Simulation summary

We ran DD-RSH-CAM on Ru at the Zn position in LN-type zinc metatitanate (1-in-8 replacement) and found that its calculated largest gap near EF is 3.802 eV and its calculated HOMO-LUMO gap is 3.802 eV. Experiment gives undoped ZnTiO3 (R-3) a band gap of 3.1 eV. We ran PET-OMat-S (machine-learned potential) on tetragonal intermetallic Pd5Zn4Al (P4/mmm) (remark: without LO-TO splitting) and found that its highest-frequency Γ mode without LO–TO splitting is 275 cm-1. We ran DFT-PBEsol on orthorhombic francium sodium phosphide (FrNa2P) (Pmmn) and found that its lowest optical-branch frequency at the BZ center (negative for an imaginary mode) is 33.67 cm-1. We ran DFT-HSE06 on CsKScInO4 (P-1) and found that its crystal density is 5.305 g/cm3, its mean nearest-neighbor separation is 2.354 Å, its unit-cell parameter a is 6.608 Å, its cell length b is 6.632 Å, its length of lattice vector c is 7.501 Å and its average bond length from K to its 6 closest atoms is 2.872 Å. We ran SOGGA on a neutral Ga vacancy defect (site 1 of 3) in monoclinic indium gallium phosphide (InGa5P6) (P2) (24-atom supercell, elemental reference states) and found that its formation energy E_f is 4.13 eV. When tetragonal potassium mercury bismuth arsenide (KHg4Bi2As) (P4/mmm) is calculated with DFT-HSE06, the DOS within ~0.4 eV of EF is 0.315 states/eV per atom. When orthorhombic molybdenum cobalt germanide (MoCoGe) (Pnma) is calculated with OFR2, the DOS within ~0.4 eV of EF is 0.889 states/eV per atom. When hexagonal Na3LiC2O6 (P-6m2) is calculated with DFT-r2SCAN (remark: doubtful: the cell and its end members may not have kept one structure), the E_mix (ref. Na2CO3 and Li2CO3, both P63/mmc) is 39.07 meV/atom. When tetragonal intermetallic Hf3Au4 (I4/mmm) is calculated with DFT-HSE06, the calculated band gap is 0.00 eV. We ran DFT-PBEsol on the (001) surface of Pd6Au5Ag (P2/m) (20.6 Å film) and found that its electron work function is 5.39 eV. When the (11-20) rhombohedral Ga3B2NP4 surface (R3m) (d_slab = 3.4 Å) is calculated with DFT-HSE06 (remark: doubtful: it includes the strain energy of another functional's geometry), the surface energy per unit area is 0.52 J/m². We ran r2SCAN+SOC on the (100) tetragonal TaSiP surface (P4/nmm) (d_slab = 6.8 Å) and found that its surface energy per unit area is 2.15 J/m².